DFT results

thermal ALD of IrAl on Al/Ir-terminated IrAl(110) from IrF6, then AlH3(N(CH3)3), doses: 10 Pa for 2 s then 100 Pa for 10 s, with 5 s purges by a mean-field microkinetic model on RPBE//rev-vdW-DF2 (worse than guessing on published processes) (remark: this model missed its lab check; some by-products' volatility is assumed; saturation is unsure, as dense layers rebuild the surface; no growth of IrAl, with solid AlF3 favoured; that may be false, as this functional puts deposition too far uphill; the co-reactant alone keeps depositing its own metal) → net number of Al atoms deposited per unit area per cycle at 100 °C 0.00 atoms/nm², net number of Ir atoms deposited per unit area per cycle at 100 °C 0.00 atoms/nm²
wurtzite Al0.75Sc0.25N with 8.33% Y on the cation sublattice, stress-free, one quasi-random Al32Sc12Y4N48 cell, single domain by DFT-r2SCAN (remark: not checked against measurements) → stiffness coefficient C11 292 GPa, stiffness coefficient C12 146 GPa, stiffness coefficient C13 126 GPa, stiffness coefficient C33 225 GPa, stiffness coefficient C44 96 GPa
AlCl3 adsorbed on Al-terminated RuAl(100) by rev-vdW-DF2 → minimum adsorbate–surface Al–Ru distance 2.47 Å, shortest bond from adsorbate Al to surface Al 2.69 Å, minimum adsorbate–surface Cl–Al distance 2.40 Å, maximum Al-Cl bond length within the adsorbate 2.31 Å
Al(C2H5)3I_ads → Al(C2H5)3_ads + I_ads on aluminum-terminated Al3Ta(110) by optB88-vdW//rev-vdW-DF2 (remark: this method puts whole depositions too far uphill) → energy of reaction with all species adsorbed separately -0.29 eV
bare Ru(0001), HfCl4 adsorbed on a full inhibitor layer of HCOOH (bound by HCOOH → CHO2* + ½ H2; 7.6 per nm²), less one molecule per cell,, 1.57 nm² cell by transition-state theory on rev-vdW-DF2//r2SCAN+rVV10 (remark: not checked against measurements; the inhibitors move aside, over an unknown barrier; with estimated vibrations) → Arrhenius E_des for intact molecular desorption at 250 °C 1.51 eV, lg(k_des/s⁻¹), molecular desorption, T = 150 °C -1.0, lg(k_des/s⁻¹), molecular desorption, T = 250 °C 2.4, lg(k_des/s⁻¹), molecular desorption, T = 350 °C 4.8
pristine Cu(111), iodoethane adsorbed, 0.88 nm² cell by r2SCAN+rVV10 → closest I···Cu contact, I of the molecule to Cu of the surface 2.72 Å, Q_Bader(adsorbate) 0.09 e
4-layer stack of BN in Ab Ba Ab Ba stacking, sites lettered from the bottom, anions in capitals by HSE06-D3(BJ) on r2SCAN+rVV10 geometries (remark: not checked against measurements) → electrostatic potential difference (vacuum above minus vacuum below) 0.0 mV, out-of-plane dipole moment per unit area P_2D (positive upward) 0.000 pC/m
fragmentation of a free TeI molecule into the Te⁻ anion and atomic iodine upon electron capture by r2SCAN-D4//ωB97X-D3(BJ) (remark: not checked against measurements) → reaction threshold energy from thermochemistry at 0 K -0.04 eV
HF-induced Si–H bond rupture in SiF3-H in aqueous media, 3 further explicit waters, etchant at 1 mol/L, associative path by B3LYP-D4/C-PCM (remark: this method missed its lab check) → free energy rise between the two structures that determine the ωB97M-V barrier (25 °C) 59.3 kJ mol⁻¹
bare Rh(111) surface, surface Rh atom (bonded to 9 Rh, and to C of the adsorbate; 0.2 Å above the adsorbate-free surface's top heavy atom; one of 2 alike) beside intact adsorbed CoCp(CO)2, coverage 1.01 per nm² by PBEsol ΔSCF on r2SCAN+rVV10 geometries (remark: its lab check passed, but had no case like this; at best metastable, as a reacted form is lower) → Rh 3d5/2 core-level binding energy relative to EF (calibrated against one experimental peak) 307.28 eV, rhodium 3d5/2 core-electron binding energy shift (ΔCEBE) from the same level in the substrate 0.06 eV
gaseous (cyclopentadienyl)tris(dimethylamido)hafnium (HfCp(NMe2)3), N atom (bonded to 2 C and Hf; one of 3 alike), isolated molecule by r2SCAN ΔSCF on r2SCAN+rVV10 geometries (remark: its lab check passed, but lacked some of these elements) → N 1s core-electron binding energy (CEBE) relative to vacuum after calibration to a single measured line 402.94 eV, N 1s XPS peak shift in binding energy, referenced to N with 3 bonded H neighbours in NH3 vapour -2.58 eV, N 1s XPS shift due to initial-state effects, relative to N with 3 bonded H neighbors in NH3 vapor -0.31 eV, screening contribution to the N 1s binding energy shift with respect to N bound to 3 H atoms in gaseous NH3 -2.27 eV
wurtzite aluminium nitride (space group #186), C atom occupying a N lattice site next to an O atom occupying a N lattice site, charge 0 by DFT-r2SCAN → net Bader charge of one aluminum atom located 1.2 Å from the centre of the defect 2.36 e, net Bader charge of one aluminum atom located 2.1 Å from the centre of the defect 2.37 e, mean Bader charge per atom for 2 Al atoms lying 2.5 Å from the defect center 2.41 e, mean Bader charge per atom for 2 Al atoms lying 3.0 Å from the defect center 2.37 e, net Bader charge of one aluminum atom located 3.3 Å from the centre of the defect 2.41 e, net Bader charge of one nitrogen atom located 3.4 Å from the centre of the defect -2.40 e